Simulation summary

* K2NiF4-type dicalcium silicate (space group I4/mmm), K_{Ca}, 1-in-10 replacement: MS0 (remark: doubtful: the moment doesn't fit the electron count, so bands are partly filled on this k-mesh) total spin moment per cell 0.704 μB, maximum local spin moment 0.057 μB
* CsTlO2 (space group R-3m), (11-20) surface, 5.3 Å film: DFT-PBEsol VBM depth below vacuum 4.2 eV
* ScGe3 (space group Cmcm), (001) surface, 5.7 Å film: DFT-r2SCAN calculated E_g 0.0 eV
* BaSr3Ag4As2Sb2 (space group Cm): MACE-MPA-0 (machine-learned potential) B_0 42 GPa